Compound  Space group  Method  Remark  Mixing enthalpy with respect to R3m ScSbSe₂Te and R3m ScAsSe₂Te [meV atom⁻¹]
Sc₄SbAs₃Se₈Te₄  R3m  GGA-PBE  doubtful: it includes the strain energy of another functional's geometry  1.124